Q: What does HSE06 give for Se_{Si}–S_{Si} in diamond cubic elemental silicon (Fd3̄m, no. 227) (total magnetization (μB): 1 for q = +1, 0 for q = 0) (remark: depends on the cell's size; such values missed their lab check)?
A: The emission FWHM at 0 K for electron capture in charge state +1 is 0.04 eV and the FWHM at 0 K of the luminescence from hole capture by a centre of charge 0 is 0.04 eV.